Calculated properties

amorphous Si3N4 with 4.3 NH2 and 4.3 NH per nm², etch step (*N)3Si(NH2) + HCl(g) → (*N)2SiCl(NH2) + *NH (HCl breaking the Si-N back bond), at a site where one Si atom starts bonded to N at 1.73, N at 1.73, N at 1.79, N at 1.79 Å, 1.16 nm² cell
functional: rev-vdW-DF2//r2SCAN+rVV10
remark: not checked against measurements; a proton is already shared or passed in the adsorbed state; one patch of a glass that a learned potential made; one site of one small amorphous model; the surface is metastable, as it has a lower form
adsorption energy before reaction (negative if bound): -1.26 eV

(Zn, Si) co-doped layered hexagonal AlN with 16.7% Zn and 16.7% Si on the cation sites, layers held flat, clamped to the wurtzite phase's (0001) plane at -2% biaxial strain, one quasi-random Al32Zn8Si8N48 cell
functional: r2SCAN+rVV10
remark: not checked against measurements
energy referenced to the wurtzite film: 632.9 meV per formula unit

the gas-phase ligand exchange TaHBr4 + SiH4 → TaH2Br3 + SiH3Br
functional: PBE0-D3(BJ)//ωB97X-D3(BJ)
remark: not checked against measurements
ΔrH(298 K): 59.9 kJ mol⁻¹

diamond (carbon), complex of a substitutional beryllium dopant and a substitutional germanium dopant, charge -1, spin 1/2, about C3v symmetry, nucleus: C with 4 C at 1.54 to 1.56 Å, 4.22 Å from the atom with the most spin, mean of 3 alike
functional: r2SCAN on HSE06 geometries
remark: in a test radical the isotropic part was over 25% off the all-electron value
carbon-13 contact hyperfine coupling: 8.02 MHz
¹³C anisotropic hyperfine parameter b (A∥ = a + 2b): 0.60 MHz